First-principles data

iron(II) aluminate (space group P1) was studied in r²SCAN+U, where its hole mass (at 11° from a) equals 5.1 m_e and its hole mass (at 11° from the normal to the ac plane) equals 5.4 m_e. TbRbCs2Cl6 (space group P2_1/c) was studied in r²SCAN+rVV10, where its hole mass (along b) equals 9.6 m_e and its hole mass (along a) equals 21 m_e. Within r²SCAN+rVV10, C14H18Cl2N6O6 (space group P-1) is found to have a hole mass (along [101]) of 2.7 m_e, a hole mass (at 25° from the normal to the bc plane) of 3.9 m_e and a hole mass (normal to the ac plane) of 46 m_e. C12H15BN2 (space group P2_1/m) was studied in r²SCAN+rVV10, where its hole mass (along b) equals 1.4 m_e, its hole mass (along a) equals 4.3 m_e and its hole mass (normal to the ab plane) equals 12 m_e. MnK2Br5 (space group I4mm) was studied in r²SCAN+U+rVV10, where its hole mass (in the ab plane) equals 1.1 m_e and its hole mass (along c) equals 1.4 m_e. Al4BaSb2O12 (space group I4/m) was studied in r²SCAN, where its hole mass (in the ab plane) equals 2.3 m_e and its hole mass (along c) equals 2.7 m_e. AgOF2 (space group C2) was studied in r²SCAN+rVV10, where its hole mass (along b) equals 9.0 m_e. Within r²SCAN+rVV10, Sn2CaS4 (space group Pnma) is found to have a hole mass (along a) of 0.93 m_e, a hole mass (along b) of 1.9 m_e and a hole mass (along c) of 3.3 m_e. TlTaAs2O8 (space group P-3m1) was studied in r²SCAN, where its hole mass (in the ab plane) equals 6.2 m_e and its hole mass (along c) equals 5.3 m_e. PuAgTeSe (space group C2/m) was studied in r²SCAN+rVV10, where its hole mass (along b) equals 0.67 m_e and its hole mass (along a) equals 2.1 m_e. Within r²SCAN+U, Al3FeSr2O8 (space group P2_1) is found to have a hole mass (at 15° from a) of 21 m_e and a hole mass (at 15° from the normal to the ab plane) of 28 m_e. Within r²SCAN+rVV10, PuMgNa2Te4 (space group P2/m) is found to have a hole mass (at 7° from the normal to the bc plane) of 1.1 m_e, a hole mass (at 7° from c) of 2.3 m_e and a hole mass (along b) of 4.7 m_e. Within r²SCAN+U, MgMn3(P2O7)2 (space group P21/c) is found to have a hole mass (at 5° from the normal to the bc plane) of 21 m_e and a hole mass (along b) of 43 m_e. C14H20N2O4 (space group C2/c) was studied in r²SCAN+rVV10, where its hole mass (at 8° from c) equals 8.8 m_e, its hole mass (along b) equals 18 m_e and its hole mass (at 8° from the normal to the bc plane) equals 27 m_e. Within r²SCAN, zinc metaarsenite (space group P4_2/mbc) is found to have a hole mass (in the ab plane) of 2.4 m_e and a hole mass (along c) of 1.3 m_e. Within r²SCAN+rVV10, Sn2UK3Se6 (space group C2/m) is found to have a hole mass (along a) of 0.62 m_e and a hole mass (along b) of 0.66 m_e. Within r²SCAN+rVV10, Rb2KCeCl8 (space group P-1) is found to have a hole mass (at 14° from a) of 5.1 m_e and a hole mass (at 14° from b) of 26 m_e. Within r²SCAN+rVV10, Li2SrCaBi2 (space group P-3m1) is found to have a hole mass (in the ab plane) of 0.57 m_e and a hole mass (along c) of 0.076 m_e. CrAsS3 (space group Pnma) was studied in r²SCAN+rVV10, where its hole mass (along c) equals 1.4 m_e, its hole mass (along a) equals 1.7 m_e and its hole mass (along b) equals 1.7 m_e. Within r²SCAN, YbNaSiO4 (space group Pnma) is found to have a hole mass (along b) of 1.8 m_e, a hole mass (along a) of 7.5 m_e and a hole mass (along c) of 8.1 m_e. PdSrBaO3 (space group Imm2) was studied in r²SCAN, where its hole mass (along b) equals 1.1 m_e and its hole mass (along a) equals 2.4 m_e. Within r²SCAN+rVV10, ilmenite-type TlSbO3 (space group R-3) is found to have a hole mass (in the ab plane) of 0.99 m_e and a hole mass (along c) of 0.70 m_e. Within r²SCAN+U+rVV10, TiMnRbCl6 (space group C2/c) is found to have a hole mass (along a) of 2.9 m_e and a hole mass (normal to the ab plane) of 32 m_e. Within r²SCAN, Al2CaSiO6 (space group Cc) is found to have a hole mass (at 9° from c) of 7.0 m_e, a hole mass (along b) of 16 m_e and a hole mass (at 9° from the normal to the bc plane) of 22 m_e.